We ran PBEsol on Mo3VS8 (P-6m2) (-0.75% biaxial strain in the (0001) plane) and found that its net magnetic moment μ is 0.0 μB/atom. When LaMnPtGe2 (I-4m2) (-3% biaxial strain in the (001) plane, other dimensions held) is calculated with PBEsol, the net magnetic moment μ is 0.0 μB/atom. When NpGa3 (P4/mmm) is calculated with PBEsol+SOC (remark: not the ground state), the net magnetic moment μ is 0.0 μB/atom. We ran HSE06 on CoGaF₆ (No. 148) and found that its net magnetic moment μ is 0.5 μB/atom. We ran r²SCAN on ZnPd₄Co (No. 123) (at 6 GPa) (remark: doubtful: the cell isn't fully relaxed) and found that its net magnetic moment μ is 0.5 μB/atom. When Ti₂FeSi₂ (No. 127) (+1.5% biaxial strain in the (100) plane) is calculated with LDA, the net magnetic moment μ is 0.0 μB/atom. We ran HSE06 on CrFCl₂ (No. 71) (+2% biaxial strain in the (001) plane) and found that its net magnetic moment μ is 0.8 μB/atom. We ran HSE06 on NiSr₂O₂Cl₂ (No. 139) (spins alternating (101) planes) and found that its net magnetic moment μ is 0.0 μB/atom. When IrBaSiO₆ (No. 149) is calculated with r²SCAN, the net magnetic moment μ is 0.3 μB/atom. We ran rev-vdW-DF2 on Pt₄VSSe₉ (No. 156) and found that its net magnetic moment μ is 0.1 μB/atom. When HgZn₃MnZr (No. 160) is calculated with AM05, the net magnetic moment μ is 0.2 μB/atom. We ran WC on SnMnGe (No. 107) and found that its net magnetic moment μ is 0.7 μB/atom. When Pt₂MnZr (No. 47) is calculated with r²SCAN (remark: not the ground state), the net magnetic moment μ is 0.0 μB/atom. When InFe₅Mn₂ (No. 139) (on the lattice of Mn2Fe5Al) is calculated with r²SCAN, the net magnetic moment μ is 1.9 μB/atom. We ran PBEsol on AlRu₃Mn₄ (No. 71) (remark: doubtful) and found that its net magnetic moment μ is 1.0 μB/atom. When GdC2 (C2/c) is calculated with PBEsol+SOC, the net magnetic moment μ is 2.3 μB/atom.